DFT results

HSE06 predicts that CoNi3In4 (Im-3m) has an electronic density of states near the Fermi level (within about 0.2 eV) of 0.212 states/eV per atom, a degree of spin polarisation around EF of 10.51 % and a largest on-site spin moment of 1.834 Bohr magnetons.

r²SCAN gives TiNbAs (P4/nmm) an electronic density of states near the Fermi level (within about 0.2 eV) of 0.631 states/eV per atom, a Drude plasma energy ħω_p averaged over directions of 3.965 eV, an in-plane Drude plasma frequency of 4.372 eV, an ωp ∥ c of 2.988 eV, an orientation-averaged ρλ product of 14.13 10⁻¹⁶ Ω m² and an ab-plane ρ × λ of 12.54 10⁻¹⁶ Ω m².

HISS predicts that KSr3Zn2 (P4mm) has an electronic density of states near the Fermi level (within about 0.2 eV) of 0.835 states/eV per atom.

LDA predicts that tetragonal TaNi3 has an electronic density of states near the Fermi level (within about 0.2 eV) of 0.357 states/eV per atom and an average electron speed at the Fermi level of 4.555 10⁵ m/s.

LDA gives Ti3Os (Immm) an electronic density of states near the Fermi level (within about 0.2 eV) of 1.133 states/eV per atom and an average electron speed at the Fermi level of 2.645 10⁵ m/s.

PBEsol predicts that GaAs (P63/mmc) (on the lattice of AlAs) has an electronic density of states near the Fermi level (within about 0.2 eV) of 0.400 states/eV per atom, an average electron speed at the Fermi level of 8.142 10⁵ m/s, a Drude plasma energy ħω_p averaged over directions of 7.099 eV, an in-plane Drude plasma frequency of 6.781 eV, an ωp ∥ c of 7.697 eV and an orientation-averaged ρλ product of 10.20 10⁻¹⁶ Ω m².

PBEsol predicts that Y2RuZn (P4/mmm) has an electronic density of states near the Fermi level (within about 0.2 eV) of 0.675 states/eV per atom, an isotropic shear modulus μ (Hill approximation) of 38.14 GPa, an E_VRH of 99.68 GPa, a second-order elastic constant C11 of 152.9 GPa, a second-order elastic constant C12 of 63.90 GPa and a second-order elastic constant C13 of 60.54 GPa.

r2SCAN+SOC predicts that La2ZrN3 (P-3m1) has an electronic density of states near the Fermi level (within about 0.2 eV) of 0.236 states/eV per atom.

HSE06 predicts that In2Al2N3As (Pmm2) (on the lattice of Ga2Al2N3As) has an electronic density of states near the Fermi level (within about 0.2 eV) of 0.062 states/eV per atom.

r2SCAN+SOC gives TiPb2S3Se3 (P3m1) (on the lattice of TiSn2S3Se3) an electronic density of states near the Fermi level (within about 0.2 eV) of 0.170 states/eV per atom.

PBEsol predicts that Ni3Sn4 (C2/m) (at 20 GPa) has an electronic density of states near the Fermi level (within about 0.2 eV) of 0.339 states/eV per atom.

HISS gives MoAl (Cm) an electronic density of states near the Fermi level (within about 0.2 eV) of 0.497 states/eV per atom.

HSE06 gives YLaAl2Si2 (P-3m1) an electronic density of states near the Fermi level (within about 0.2 eV) of 0.172 states/eV per atom, an isotropic shear modulus μ (Hill approximation) of 62.17 GPa, an E_VRH of 149.5 GPa, a second-order elastic constant C11 of 193.8 GPa, a second-order elastic constant C12 of 60.35 GPa and a second-order elastic constant C13 of 47.04 GPa.

HISS+SOC predicts that MgTaPt2 (Pmm2) has an electronic density of states near the Fermi level (within about 0.2 eV) of 0.414 states/eV per atom and an average electron speed at the Fermi level of 5.796 10⁵ m/s.

r²SCAN predicts that Lu4Ir2AgAuC2 (I4/mmm) (+3.38% shear strain between [100] and [001]) has an electronic density of states near the Fermi level (within about 0.2 eV) of 0.245 states/eV per atom, a strain energy per atom of 3.044 meV per atom and a τ_shear of 1.595 GPa.

rVV10 gives VTi2Se4Te2 (C2/m) an electronic density of states near the Fermi level (within about 0.2 eV) of 0.553 states/eV per atom, a degree of spin polarisation around EF of 60.30 %, an isotropic shear modulus μ (Hill approximation) of 19.30 GPa, an E_VRH of 49.14 GPa, a largest on-site spin moment of 1.307 Bohr magnetons and a Poisson's ratio (Hill) of 0.273.